Task: estimate the r2SCAN-D4//ωB97X-D3(BJ) result for electron-impact ion-pair formation of Li⁺ and F⁻ from gas-phase LiF (remark: not checked against measurements).
Answer: thermochemical threshold at 0 K 7.84 eV

Q: What does PBE0-D3(BJ)/SMD//B3LYP-D4 with no outer waters and a literature proton hydration energy give for the aqueous equilibrium [NiF2(H2O)4] ⇌ [NiF2(OH)(H2O)3]⁻ + H⁺ (remark: the same calculation in ωB97M-V/SMD missed its lab check; the method's mean absolute error on like measurements is 4.1 log units)?
A: The ionisation constant pKa at 25 °C is 16.2.

Task: estimate the ωB97M-V//ωB97X-D3(BJ) result for electron-impact cracking of HCNH gas to HNC⁺ + H + 2e⁻ (parent molecule: iminomethyl radical) (remark: not checked against measurements).
Answer: thermochemical threshold at 0 K 13.51 eV

Task: estimate the r2SCAN+rVV10 result for aniline adsorbed on hydroxylated wurtzite ZnO(0001), with 5.6 bridging OH per nm² (intact molecule, surface coverage 0.92 nm^-2) (remark: the slab has an unscreened polarization field; a bond of the surface opens).
Answer: min. d(N–Zn), adsorbate N to surface Zn 2.17 Å, min. d(H···O), H-bond with the adsorbed molecule's N-H as the donor 1.93 Å and largest Δr(N–H) upon adsorption 0.023 Å

Task: estimate the rev-vdW-DF2 result for the elementary step RuHCl(CO)3* + * → RuCl(CO)3* + H* on Ru(0001) (remark: this method missed its lab check; a ligand is bound by another atom than usual).
Answer: energy barrier for the surface reaction from the adsorbed initial state 0.30 eV

Q: What does HSE06-D3(BJ)//r2SCAN+rVV10 give for the reaction Al* + Hacac(g) → Al(acac)* + H* (on O) at a top Al atom (originally bonded to 3 O) on clean α-Al2O3(0001) surface (1.37 nm² slab cell) (remark: not checked against measurements)?
A: The ΔE_rxn for the ligand-uptake step is -3.12 eV.

Task: estimate the HSE06+rVV10 on r2SCAN+rVV10 geometries result for Ti adatom on a free-standing GaS monolayer containing a single top-layer S vacancy (remark: the same calculation in r2SCAN+rVV10 missed its lab check; a lower state that displaces an atom of the sheet isn't counted).
Answer: binding energy at the most stable site, relative to the free atom (positive = bound) 3.86 eV and energy relative to an adatom on the pristine sheet at its deepest site -2.71 eV

Q: What does HSE06-D3//r2SCAN+rVV10 give for H2S adsorbed on amorphous HfO2 with 6.7 OH per nm² (coverage 0.84 per nm², intact) (remark: not checked against measurements; one small patch, and a learned potential made the glass)?
A: The adsorption energy (negative if bound) is -0.70 eV.

Task: estimate the HSE06 result for Y/F co-substituted polar orthorhombic ZrO2, Y at 3.12% of the cation sublattice and F at 1.56% of the anion sublattice (fully relaxed, one Zr31YO63F special quasirandom structure (SQS), single-domain, x_1 along the long axis and x_3 along P, with P referenced to fluorite) (remark: not checked against measurements).
Answer: elastic constant C44 88 GPa, elastic constant C55 81 GPa and elastic constant C66 119 GPa

Task: estimate the RPBE-D3//r2SCAN+rVV10 result for N2H4 on clean Si0.5Ge0.5(100), p(2×2) reconstruction with asymmetric (buckled) dimers (intact molecule, surface coverage 0.82 nm^-2) (remark: the same calculation in r2SCAN+rVV10 missed its lab check; one random arrangement of the alloy).
Answer: adsorption energy (negative if bound) -1.44 eV

Q: What does harmonic transition-state theory on rev-vdW-DF2 give for the reaction SiHF3* → SiF3* + H* on Si-terminated CoSi2(111) (remark: this method missed its lab check on barriers; DFT didn't follow the whole path)?
A: The log10 of the forward rate constant in s⁻¹ at 200 °C is 6.5, the log10 of the forward rate constant in s⁻¹ at 300 °C is 7.4, the log10 of the forward rate constant in s⁻¹ at 400 °C is 8.1, the base-10 logarithm of the per-site reverse rate constant in s⁻¹ at 300 °C and unit coverages is -0.2 and the log10 of the reactive sticking coefficient at 300 °C is -6.2.

Task: estimate the r2SCAN+rVV10 result for FE Hf0.5Zr0.5O2 (orthorhombic, Pca21, (001) orientation) contacted on both sides by NbN(001) electrodes shorted together (8 cation planes thick, ordered alloy, rock-salt NbN strained to fit the film, abrupt single-domain model, polarization counted from cubic fluorite, at the interface that the polarization points away from) (remark: not checked against measurements; the electrode is strained by up to 6.6%; the film became distorted at an interface; the film reconstructed here).
Answer: areal density of O(film)–Nb(electrode) contacts 9.5 per nm², d_min(O_film–Nb_electrode) 2.06 Å, average length of interfacial contacts between O atoms of the film and Nb atoms of the electrode 2.10 Å, areal density of Zr(film)–N(electrode) contacts 1.9 per nm², d_min(Zr_film–N_electrode) 2.28 Å and average length of interfacial contacts between Zr atoms of the film and N atoms of the electrode 2.28 Å

Task: estimate the ωB97X-D3(BJ) result for gaseous SiH3(OiPr) (name: isopropoxysilane).
Answer: Hirshfeld charge on Si 0.37 e, Hirshfeld charge on each terminal H atom bonded to the central Si -0.09 e and OiPr Hirshfeld charge -0.12 e

Task: estimate the RPBE on rescaled r2SCAN geometries result for a freestanding 1.24-nm-thick (111)-oriented thin film of Cu [No. 225] (6 atomic planes, ordered array of 9 O adatoms per nm² on the upper surface, at 300 K, current flow in the [10-1] direction) (remark: not checked against measurements; functionals differ widely on its moments).
Answer: Sharvin conductance per width G_Sh/W at a Fermi-level offset of -0.2 eV 12.0 G₀/nm, Sharvin conductance per width G_Sh/W at a Fermi-level offset of -0.1 eV 12.4 G₀/nm, Sharvin conductance per width G_Sh/W at a Fermi-level offset of +0.1 eV 12.4 G₀/nm and Sharvin conductance per width G_Sh/W at a Fermi-level offset of +0.2 eV 13.5 G₀/nm

Task: estimate the harmonic transition-state theory on r2SCAN+rVV10//rev-vdW-DF2 result for the elementary step SiCl3* → SiCl2* + Cl* on the Si-terminated (011) surface of PtSi (axes b < a < c) (remark: the same calculation in rev-vdW-DF2 missed its lab check on barriers).
Answer: log10 of the forward rate constant in s⁻¹ at 200 °C 7.6, log10 of the forward rate constant in s⁻¹ at 300 °C 8.5, log10 of the forward rate constant in s⁻¹ at 400 °C 9.1 and base-10 logarithm of the per-site reverse rate constant in s⁻¹ at 300 °C and unit coverages 5.5

Q: What does r2SCAN+rVV10 give for a surface N atom (bonded to 2 Si, and to Hf of the adsorbate; 0.4 Å below the adsorbate-free surface's top heavy atom; one of 3 alike) beside the adsorbed product of the step HfCl4 → HfCl3* + Cl* on clean β-Si3N4(0001) slab (θ = 0.67 nm⁻²) (remark: the surface is metastable, as it has a lower form; the product may have lower forms)?
A: The min. N-Si bond distance is 1.70 Å, the d_max(N–Si) is 1.75 Å and the N–Hf bond length to the adsorbate is 2.12 Å.

Task: estimate the r2SCAN+rVV10 result for the reaction Si-N + HF → Si-F + H-N of one molecule with one Si-N bond in a-SiCN:H with 21 at.% H (modeled as Si46N32C26H28) (mean from a sample of 2 typical bonds) (remark: barely checked against measurements; the glass is a bond-switching model; this glass's gap and easiest reactions may be those of defects; probably about 0.2 eV too low, to judge by coupled cluster on molecules; many such bonds gave no path; at some sites the attacked bond doesn't fully break; at some sites a higher saddle may lie on the way).
Answer: TS energy (relative to the isolated molecule and bare glass) 0.91 eV and E_act with respect to the molecule's most favorable state next to the bond 1.49 eV

Task: estimate the PBEsol on r2SCAN+rVV10 geometries result for the short-circuited Cu(111)/Pca2_1-HfO2(001)/Cu(111) heterostructure (single-domain slab with 8 cation planes, fcc copper strained to fit it, atomically abrupt interfaces, polarization measured from the cubic fluorite structure) (remark: the same calculation in HSE06 missed its lab check; the electrode is strained by up to 5.3%).
Answer: n-type SBH (polarization away from the interface) 2.23 eV, n-type SBH (polarization into the interface) 2.46 eV, p-type Schottky barrier with polarisation pointing away from the interface 2.18 eV and φ_Bp at the interface where P points from the film into the electrode 1.96 eV

Task: estimate the PBEsol result for the band of the O-H stretch of hydrogen-bonded OH bonded to Si (one mode per cell) on silylated amorphous SiO2 at coverages of 2.1 nm⁻² for OSi(CH3)3 and 2.1 nm⁻² for OH (1.5 nm² per periodic cell) (remark: one small patch, and a learned potential made the glass).
Answer: average interatomic distance in the bonds that stretch 0.988 Å

Task: estimate the r2SCAN result for missing oxygen atom in an amorphous InGaZnO4 network quenched at 3 K/ps (site mean) (remark: a learned potential made the glass; not checked against measurements).
Answer: lowest single-hop barrier, charge +2, vacancy moving 0.65 eV

Task: estimate the ωB97M-V/SMD//B3LYP-D4 result for the aqueous cleavage of the Si-C bond of SiF3-CH3 (a cluster model of a low-k organosilicate) by HF2⁻ (1 further explicit water, etchant at 1 mol/L, associative path) (remark: this method missed its lab check; B3LYP-D4 and ωB97M-V disagree, so the saddle may be misplaced; with so few waters the separated reactants lie too high, so the etchant seems too reactive).
Answer: Gibbs free energy of activation ΔG‡ at 25 °C for the greatest climb from the reactants or any previously reached minimum 120.5 kJ/mol, per-bond log10 TST rate (rate in s⁻¹) for 1 M etchant at T = 25 °C -8.3 and log10 of the dilute-limit bimolecular TST rate constant per bond in M⁻¹ s⁻¹ at 25 °C -8.3

Task: estimate the r2SCAN+rVV10//rev-vdW-DF2 result for an adlayer of atomic Br on Si-terminated tetragonal MoSi2(112) (1.24 nm² cell) (remark: not checked against measurements; the surface itself rearranges; may be far too high, as forms that rebuild the surface were set aside).
Answer: integral formation energy per adsorbate at 10.5 nm⁻², referred to gaseous Br2 -1.28 eV

Q: What does HSE06 on r2SCAN geometries give for an O atom (bonded to 1 In and 3 Zn; 3.92 Å from the defect) at interstitial H (charge +1; as a hydroxyl; nearest metals Zn at 2.5 Å, Zn at 2.5 Å, In at 2.7 Å, In at 2.9 Å and Zn at 3.1 Å) in non-crystalline In-Zn oxide of metal composition In:Zn = 1:2 (remark: such values missed their lab check; a learned potential made the glass; includes a lasting rearrangement of the glass)?
A: The ¹⁷O quadrupolar coupling constant C_Q is 1.67 MHz.

Task: estimate the r2SCAN result for polar orthorhombic (Pca21) ZrO2 with Zn on 3.12% of the cation sites and compensating vacancies on 1.56% of the O sites (stress-free, one quasi-random Zr31ZnO63 cell).
Answer: mean strain-clamped static permittivity, electronic plus ionic 25.8, static relative permittivity ε_r along the long axis a at constant strain 21.5, b-axis static k value at fixed strain 27.4 and low-frequency dielectric constant along [001], the polar axis, at constant strain 28.5

Task: estimate the ωB97M-V/SMD//B3LYP-D4 result for the first transition state in the aqueous cleavage of the Si-N bond of Si(OSiH3)2(OH)-NHSiH3 (a cluster model of silicon oxynitride) by HF2⁻ (3 further explicit waters, etchant at 1 mol/L, associative path; at this point: Si-F forms).
Answer: Wiberg bond order between the central Si and the leaving N 0.67, IAO partial charge of the central Si 1.86 e, IAO partial charge of the leaving nitrogen atom -1.11 e and WBI(Si–F, forming) 0.17

Q: What does rev-vdW-DF2 give for the reaction SiN(C(CH3)(NCH3))(CH3)* → Me-amd* + Si* on Rh(111) (Me-amd: N,N'-dimethylacetamidinate) (remark: not checked against measurements)?
A: The reaction energy with each species adsorbed separately is -0.07 eV.

Q: What does rev-vdW-DF2 give for the elementary step Al(CH3)I* → AlI* + CH3* on Al-terminated γ-phase TiAl(110)?
A: The d(Al–C) at the transition state for the bond being cleaved is 2.63 Å, the ν_imag of the transition state (magnitude, slab frozen) is 68 1/cm, the net atomic Bader charges summed over the adsorbate in the transition state is -0.99 e and the ΔZPE‡ (forward) is -0.01 eV.

Task: estimate the HSE06 ΔSCF on r2SCAN+rVV10 geometries result for a Si atom (in C2H6ClSi; bonded to 2 C and Cl, and to N of the surface) of reacted SiMe3Cl (split into C2H6ClSi (on Ga and N) and CH3 (on Ga)) on bare GaN(10-10) (coverage 1.01 per nm²) (remark: its lab check passed, but had no case like this; other products may be lower).
Answer: Si 2p3/2 core ionization energy (relative to the vacuum level of the surface with no adsorbate, calibrated using one experimental peak) 106.77 eV

Task: estimate the HSE06+rVV10 on r2SCAN+rVV10 geometries result for Sb adatom on a free-standing InSe monolayer containing a single top-layer Se vacancy (remark: the same calculation in r2SCAN+rVV10 missed its lab check; may not be converged).
Answer: binding energy at the most stable site, relative to the free atom (positive = bound) 3.19 eV, transition-state energy for penetration relative to the free atom 0.07 eV, energy relative to an adatom on the pristine sheet at its deepest site -2.90 eV and energy difference between the penetration transition state and an adatom on the pristine sheet, positive if the transition state is higher 0.36 eV

Task: estimate the G0W0@r2SCAN + r2SCAN relaxation energies result for the point defect Ta_C in zinc-blende CSi (remark: spin-orbit coupling matters here, and is left out; less sure for a partly filled d or f shell; a charge may not be stable; not converged with the cell's size; not checked against measurements).
Answer: trap level E_t − E_v (2+/+) 0.94 eV

Q: What does RPBE//rev-vdW-DF2 give for Pt2Si [I4/mmm] (remark: not checked against measurements)?
A: The Gibbs free energy of formation at 200 °C (harmonic approximation) is -0.706 eV per atom, the Gibbs free energy of formation at 300 °C (harmonic approximation) is -0.706 eV per atom and the Gibbs free energy of formation at 400 °C (harmonic approximation) is -0.705 eV per atom.

Task: estimate the PBEsol result for the Σ35 (513)[11-2] symmetric tilt grain boundary in CsCl-type NiAl (remark: not checked against measurements).
Answer: grain boundary energy per unit area 1.228 J/m2